DFT results

- bare Rh(111), surface Rh atom (bonded to 9 Rh, and to C and Si of the adsorbate; 0.3 Å above the adsorbate-free surface's top heavy atom) beside reacted SiMe3Cl (split into C2H6Si (on Rh), CH3 (on Rh) and Cl (on Rh)), coverage 1.01 per nm²: r²SCAN ΔSCF on r²SCAN+rVV10 geometries (remark: its lab check passed, but had no case like this; other products may be lower) Fermi-referenced Rh 3d5/2 XPS binding energy calibrated to a single measured peak 307.31 eV, Rh 3d5/2 CLS relative to the substrate component 0.09 eV, initial-state part of BE(Rh 3d5/2) − BE(substrate Rh 3d5/2) -0.23 eV, ΔBE_final(Rh 3d5/2) vs. substrate peak 0.32 eV
- α-Ga2O3, Ag substituting for Ga (Ag_Ga), atoms exchanged with reservoirs of the pure elements: DFT-HSE06 (remark: not checked against measurements) energy of defect formation with the Fermi level at the gap centre 6.76 eV, favoured charge state with the Fermi energy at the middle of the band gap 0.00 e, E_form at the VBM (q = +2) 4.64 eV, E_form at the VBM (q = +1) 5.52 eV, E_form at the VBM (q = 0) 6.76 eV, E_form at the VBM (q = -1) 9.17 eV
- OH-terminated a-InGaZnO4 (rearranged) after substitution of F for 3.4 OH per nm², 1.16 nm² surface cell: HSE06//r²SCAN+rVV10 (remark: one patch of a glass that a learned potential made) ΔV_vac relative to the unmodified surface, referenced to the bulk-like potential in the slab interior 0.96 eV
- Ca2Pd3Sb4 (calcium palladium antimonide) (space group I4/mmm), structure optimized with r2SCAN: r²SCAN + Boltzmann transport with a constant mean free path (remark: this method missed its lab check; a component's sign depends on the scattering that is assumed; may not be converged; so anisotropic that a polycrystal's value can lie far from the mean) ordinary Hall coefficient for B ∥ a and ωcτ ≪ 1 at 295 K (RH < 0 for electrons) 2.89 ×10⁻¹⁰ m³/C, ordinary Hall coefficient R0 in the low-field limit (T = 295 K, H ∥ c, negative for electrons) 1.01 ×10⁻¹⁰ m³/C, 295 K ordinary Hall coeff. (low field, avg. over directions, − for electrons, + for holes) 2.26 ×10⁻¹⁰ m³/C
- interstitial Rh atom in a-SiC:H with 42% H, q = -1, midgap Fermi level, mean over the most stable site in each supercell: HSE06 on r²SCAN geometries (remark: not checked against measurements; the glass is a bond-switching model) solution energy relative to an isolated Rh atom -4.02 eV
- Ru2Al3 intermetallic (space group I4/mmm), randomly located oxygen interstitial defects (O_i), 6.0 defects per 100 lattice sites: DFT-PBEsol (remark: a cell changed shape, which a film might not allow) shortest O–O distance 2.47 Å, shortest O–Ru distance 2.02 Å, shortest O–Al distance 1.73 Å, shortest Ru–Ru distance 2.34 Å, shortest Ru–Al distance 2.38 Å, shortest Al–Al distance 2.52 Å
- c-Si, interstitial As atom (As_i), charge state +1, free-carrier scattering neglected, defect concentration 1 × 10²⁰ cm⁻³: PBEsol (partly with r²SCAN force constants) + T-matrix and Boltzmann transport (remark: the same calculation in r2SCAN missed its lab check on dopants that give free carriers; from a small supercell, whose images affect the defect strongly) relative lowering of the 300 K lattice thermal conductivity 59 %, Δ(1/κ) at room temperature 11 m K/kW
- gaseous SbCl2I, name: dichloroiodoantimony: binary-encounter-Bethe (BEB) theory on Hartree-Fock orbitals with an ωB97M-V threshold (remark: not checked against measurements) Maxwellian EII rate coefficient at kT_e = 2 eV 4.9e-16 m³/s, Maxwellian EII rate coefficient at kT_e = 3 eV 4e-15 m³/s, Maxwellian EII rate coefficient at kT_e = 5 eV 2.5e-14 m³/s, Maxwellian EII rate coefficient at kT_e = 10 eV 1.2e-13 m³/s
- HfO2 (space group Pca21), interstitial Ag: G0W0@r²SCAN + r²SCAN relaxation energies (remark: a lower state may be missing; less sure for a partly filled d or f shell; the carriers may be the host's own; the host's gap may be too narrow; not converged with the cell's size; not checked against measurements) (3+/2+) level relative to the valence band maximum 0.73 eV, (2+/+) level relative to the valence band maximum 1.23 eV, (+/−) level relative to the valence band maximum 4.59 eV
- NiAl intermetallic (space group Pm-3m), surface step running in the [011] direction on the (100) facet with aluminum termination, unreconstructed, one layer high, from the vicinal (5 -1 1) surface with terraces 10.1 Å wide, third lowest-energy edge termination in PBEsol at midway chemical potentials, whose least coordinated atom is Al with 4 neighbours, with 1 more Al atom per period than the crystal and its terraces would have: r²SCAN+rVV10 on rescaled PBEsol geometries (remark: this method missed its lab check; run without spin, though a magnetic state lies lower) step formation energy per period at chemical potentials midway between the elemental limits 1350 meV, step energy per unit length at chemical potentials midway between the pure-element limits 334.2 meV/Å, ledge energy per edge period in equilibrium with a pure nickel reservoir 2039 meV, ledge energy per edge period in equilibrium with a pure aluminum reservoir 662 meV
- Ru (space group P63/mmc), free-standing 2.99 nm thick (0001) film, 14 atomic layers, with 7.9 O atoms/nm² adsorbed in an ordered layer on the top face, 300 K, current along [1-100]: PBEsol on rescaled r²SCAN geometries (remark: not checked against measurements; a slightly lower magnetic state may exist) width-normalized ballistic conductance at ΔEF = -0.2 eV 51.4 G₀/nm, width-normalized ballistic conductance at ΔEF = -0.1 eV 50.6 G₀/nm, width-normalized ballistic conductance at ΔEF = +0.1 eV 52.2 G₀/nm, width-normalized ballistic conductance at ΔEF = +0.2 eV 52.8 G₀/nm
- β-Si3N4 (space group P63/m), Mg substituting for Si complexed with O substituting for N (Mg_Si–O_N), charge 0, spin 1/2, on the N site with 3 Si at a mean 1.74 Å, about C1 symmetry, nucleus: Si with 4 N at 1.73 to 1.74 Å, 3.34 Å from the atom with the most spin: DD-PBE0 on HSE06 geometries spin density integrated over the atom's Voronoi cell 0.000 electrons
- antipolar orthorhombic (Pbca) Hf0.5Zr0.5O2 with Y on 6.25% of the cation sites and compensating vacancies on 1.56% of the O sites, clamped to the polar phase's (111) plane at -3% biaxial strain, in its own lowest orientation, one quasi-random Hf15Zr15Y2O63 cell: r²SCAN+rVV10 average Bader charge of Y 2.22 e, average Bader charge of Hf 2.72 e, average Bader charge of Zr 2.68 e, average Bader charge of O -1.35 e
- quartz (SiO2) (space group P3221), B substituting for Si complexed with C substituting for O (B_Si–C_O), charge -1, spin 1, about C1 symmetry, nucleus: O with 1 B at 1.47 Å and 1 Si at 1.58 Å, 2.48 Å from the atom with the most spin: r²SCAN on HSE06 geometries eQV_zz/h at the ¹⁷O nucleus -5.71 MHz, spin density integrated over the atom's Voronoi cell 0.053 electrons
- the reaction Ru(CH3C(O)CC(CH3)O)(acac)2* → Ru(acac)2* + CH3C(O)CC(CH3)O* on Al-terminated RuAl(100), acac: acetylacetonate: harmonic transition-state theory on optB88-vdW//rev-vdW-DF2 (remark: the same calculation in rev-vdW-DF2 missed its lab check on barriers; close to its periodic image, so may depend on the cell's size) 200 °C forward rate constant, log10(k/s⁻¹) 4.7, 300 °C forward rate constant, log10(k/s⁻¹) 6.5, 400 °C forward rate constant, log10(k/s⁻¹) 7.8
- gaseous Al(CH3CH(CH3)O)(C2H5)2: PBE0-D3(BJ) Al–C distance, centre to ligand 1.954 Å, Al–O distance, centre to ligand 1.697 Å, intrinsic atomic orbital (IAO) charge on the central Al 1.22 e, QTAIM charge on the central Al atom 2.34 e
- Be-doped GaN (P63mc, 2.78% of Ga sites substituted, 1.2×10²¹ cm⁻³), ordered array of charge-neutral dopants, undoped r2SCAN cell parameters, dopant point group 3m: DFT-r2SCAN (remark: not checked against measurements) average bond length around Be 1.831 Å, shortest distance from Be to an atom in its first coordination shell 1.813 Å, largest distance from Be to a nearest neighbor 1.837 Å, off-site displacement of the beryllium atom 0.02 Å, average first-shell distance around the replaced atom in the undoped lattice 1.948 Å
- the gas-phase dissociative ionization e⁻ + PdO(OH) → Pd(OH) + O⁺ + 2 e⁻: CCSD(T)//ωB97X-D3(BJ) (remark: not checked against measurements) thermodynamic threshold (T = 0 K) 16.34 eV
- clean AlN(10-10) surface, F atom (in F3Si; bonded to Si; one of 2 alike) of reacted SiF4 (split into F3Si (on Al and N) and F (on Al)), θ = 1.08 nm⁻²: PBEsol ΔSCF on r²SCAN+rVV10 geometries (remark: not checked against measurements; other products may be lower) F 1s core-level shift with respect to Si-bound F in gaseous SiF4 -2.47 eV
- attack of H3PO4(aq) that breaks the Si–N bond of Si(NH2)2F-NHSiH3 (a cluster representing silicon nitride), 6 additional explicit water molecules, 1 M etchant, associative mechanism: ωB97M-V/C-PCM//B3LYP-D4 (remark: this method missed its lab check; in ωB97M-V/SMD it lies below a neighboring minimum, so is no barrier from that side) G_rel (TS5, H transfer, 25 °C, zero at separated reactants) -60.6 kJ/mol
- gaseous TaOBr2, name: dibromooxotantalum: binary-encounter-Bethe (BEB) theory on Hartree-Fock orbitals with an ωB97M-V threshold (remark: not checked against measurements; Hartree-Fock's electronic state may differ from DFT's) Maxwellian EII rate coefficient at kT_e = 2 eV 2.8e-16 m³/s, Maxwellian EII rate coefficient at kT_e = 3 eV 2.5e-15 m³/s, Maxwellian EII rate coefficient at kT_e = 5 eV 1.7e-14 m³/s, Maxwellian EII rate coefficient at kT_e = 10 eV 9.1e-14 m³/s
- silyl-transfer reaction Si(CH3)4 + SiH4 → CH3Si(CH3)2SiH3 + CH4 in the gas phase: ωB97M-V//ωB97X-D3(BJ) (remark: not checked against measurements) singlet TS enthalpy relative to isolated reactants (T = 298 K) 328.7 kJ/mol
- freestanding (111)-oriented Hf0.5Zr0.5O2 thin film 2 cation layers thick, cut from the ferroelectric orthorhombic Pca2_1 phase, polar c axis, alternating Hf/Zr planes, 1 × (F⁻ added to the positive face, O → F on the negative face) per 45 Å² surface cell: HSE06 on r²SCAN+rVV10 geometries (remark: not checked against measurements; the k-mesh can miss a band edge) electron affinity from the bulk CBM at the positive polar surface 2.88 eV, bulk-referenced electron affinity (negative polarization face) 2.29 eV
- H adatom on freestanding monolayer 1T-SnS2: rev-vdW-DF2 (remark: not checked against measurements) E_form (neutral, from H2 gas) 0.63 eV
- a-MoO3 with 4.1 OH/nm² (Mo native oxide model), reaction Ru(EtCp)(NC4H4) → RuC11H13N(H)* (in which the surface's O-H bond parts, with what it took from the surface in brackets; Ru(EtCp)(NC4H4) = (ethylcyclopentadienyl)(pyrrolyl)ruthenium), 1.46 nm² supercell: rev-vdW-DF2//r²SCAN+rVV10 (remark: not checked against measurements; one patch of a glass that a learned potential made) ΔE_rxn (separated reactants → adsorbed products) -1.69 eV
- bond-breaking step that turns adsorbed SiH2F into adsorbed SiHF plus hydrogen adatom on Ni/Si-terminated NiSi(111): optB88-vdW//rev-vdW-DF2 (remark: not checked against measurements) reaction energy for separately adsorbed reactants and products -0.48 eV
- asymmetric 52.2° grain boundary (3 -4 0)/(2 -11 10) (Σ75) in fcc Ir: DFT-r2SCAN (remark: not checked against measurements) grain boundary energy 1.83 J m⁻²
- Al2SiO5 on GaN(0001), N atom (bonded to 4 Ga at 1.95 to 1.96 Å; 6.1 Å into the GaN from the interface at the N face (000-1) of GaN) in a stack: HSE06 ΔSCF (remark: atoms' shifts narrowly missed their lab check; one small model of the interface) core-level shift (CLS) of N 1s from its mean binding energy at interior sites of the GaN 0.01 eV
- gaseous InEt(hmds)⁺, singlet, cation of: (bis(trimethylsilyl)amido)(ethyl)indium: ωB97X-D3(BJ) In Hirshfeld charge 0.79 e, ethyl ligand charge (Hirshfeld) 0.06 e, Hirshfeld charge on the bis(trimethylsilyl)amido ligand 0.16 e
- N_O in amorphous In-Ga-Zn-O (In:Ga:Zn = 2:2:1), O site, d(Ga–O) = 1.83, 1.99 Å and d(In–O) = 2.14 Å in the defect-free cell: DD-PBE0 (remark: a learned potential made the glass; not checked against measurements, and a related check on crystals missed; a single hole may be bound too weakly; one site in one model) correlation energy U including structural relaxation 0.78 eV
- splitting of the silicon–nitrogen bond of SiF2-NH in the SiF2NH(SiH2NH)2 ring, a molecular model of silicon nitride, on reaction with HF2⁻ in water, 3 additional explicit water molecules, 1 M etchant, associative mechanism: LC-ωPBE-D3(BJ)/SMD//B3LYP-D4 (remark: this method missed its lab check; the change with temperature is unreliable; ωB97M-V's Si-N barriers are far below those from measured etch rates) log10(k_Eyring/s⁻¹) per bond at 80 °C with 1 mol/L etchant 1.3
- Fe (space group Im-3m), (110) cleavage through a layer of substitutional Pd on Fe sites, 1 Pd per 4 primitive in-plane unit cells (planar density 4.55 × 10¹⁴ cm⁻²), electrically neutral cell, fracture plane between layers initially 1.97 Å apart: DFT-PBEsol decohesion stress at 0.25 Å opening without atomic relaxation 27.1 GPa, decohesion stress at 0.45 Å opening without atomic relaxation 34.4 GPa, decohesion stress at 0.55 Å opening without atomic relaxation 35.2 GPa, decohesion stress at 0.65 Å opening without atomic relaxation 34.6 GPa, decohesion stress at 0.9 Å opening without atomic relaxation 30.1 GPa, decohesion stress at 1.4 Å opening without atomic relaxation 18.4 GPa